Simulation summary

- eulytine-type Bi4Ge3O12, free holes: r²SCAN + spin-orbit coupling Seebeck coefficient α for a doping density of 1e+18/cm³ at 600 K 742 μV/K, Seebeck coefficient α for a doping density of 1e+19/cm³ at 600 K 544 μV/K, Seebeck coefficient α for a doping density of 1e+20/cm³ at 600 K 346 μV/K, Seebeck coefficient α for a doping density of 1e+21/cm³ at 600 K 153 μV/K
- Ba6TeS5 [C2/m], temp. 300 K: r²SCAN+rVV10 50% quantile of the κ_L-weighted phonon frequency distribution for a 100 nm grain size 44 cm-1, 90% quantile of the κ_L-weighted phonon frequency distribution for a 100 nm grain size 95 cm-1
- chalcopyrite ZnSiP2: DFT-r2SCAN large-polaron binding energy for holes 9 meV, large-polaron binding energy for electrons 9 meV
- La3ScO6 [R-3]: DFT-r2SCAN per-axis rms displacement of La atoms from equilibrium at 298 K 0.072 Å, per-axis rms displacement of Sc atoms from equilibrium at 298 K 0.073 Å, per-axis rms displacement of O atoms from equilibrium at 298 K 0.088 Å
- Cu2SiSe3 [Cc], n-type carriers: r²SCAN + spin-orbit coupling (remark: The undoped crystal's own electrons and holes change the coefficient by 10 μV/K or more up to 10¹⁸ per cm³ at 900 K, and the second set's often at heavier doping and lower temperature too. Those values hang on the gap, and on giving electrons and holes the same relaxation time. r2SCAN usually makes a gap too narrow. HSE06 gives these bands a gap of 1.37 eV) Seebeck coefficient α for a doping density of 1e+18/cm³ at 300 K -239 μV/K, Seebeck coefficient α for a doping density of 1e+19/cm³ at 300 K -89 μV/K, Seebeck coefficient α for a doping density of 1e+20/cm³ at 300 K -48 μV/K
- 18H-SiC: DFT-r2SCAN (remark: signs depend on the cell's orientation) piezo coefficient d15 0.1 pC/N, piezo coefficient d22 0.0 pC/N, piezo coefficient d31 -0.1 pC/N, piezo coefficient d33 0.2 pC/N
- SrAl2TeO6 [C2/c]: DFT-r2SCAN highest polar LO phonon frequency 893 cm-1
- Ta12MoO33 [C2]: DFT-r2SCAN piezoelectric stress coefficient e_33 maximized over crystal orientation 0.04 C/m², max. longitudinal piezo coefficient d 0.3 pC/N, largest shear piezoelectric modulus d 0.7 pC/N, magnitude of the piezoelectric charge constant under hydrostatic pressure 0.0 pC/N, piezoelectric voltage constant g_33 maximized over crystal orientation 1.3 mV m/N, maximum thickness-mode electromechanical coupling coefficient k_t² 0.0 %
- BaCa3Se4 [P63/mmc]: r²SCAN+rVV10 per-axis rms displacement of Ba atoms from equilibrium at 298 K 0.095 Å, per-axis rms displacement of Ca atoms from equilibrium at 298 K 0.097 Å, per-axis rms displacement of Se atoms from equilibrium at 298 K 0.093 Å
- KAuO2 [Pmmm]: r²SCAN + spin-orbit coupling σ_aa/τ at zero doping and T = 900 K 0.0012 ×10¹⁸ per Ω m s, σ_bb/τ at zero doping and T = 900 K 0.00021 ×10¹⁸ per Ω m s, σ_cc/τ at zero doping and T = 900 K 0.00059 ×10¹⁸ per Ω m s
- Ca2Bi2Se5 [P-3m1]: r²SCAN + spin-orbit coupling (remark: The undoped crystal's own electrons and holes change the coefficient by 10 μV/K or more up to 10¹⁸ per cm³ at 600 K and up to 10¹⁹ at 900 K, and the second set's often at heavier doping and lower temperature too. Those values, of which some even have their sign reversed, hang on the gap, and on giving electrons and holes the same relaxation time. r2SCAN usually makes a gap too narrow. HSE06 gives these bands a gap of 0.72 eV) Seebeck coefficient S (undoped, DOS scattering, 300 K) -570 μV/K, Seebeck coefficient S (undoped, DOS scattering, 600 K) -291 μV/K, Seebeck coefficient S (undoped, DOS scattering, 900 K) -193 μV/K
- Sc3PtAl3Ge2 [P-62m]: PBEsol + spin-orbit coupling ħΩ_p 3.0 eV, Fermi-surface rms of the electron group velocity 0.35 ×10⁶ m/s, total density of states at E_F (spin up + spin down) 0.50 per eV per atom, λ_e-ph 0.48, λ_tr 0.46, energy below which phonons contribute 50% of the transport coupling constant λ_tr 23 meV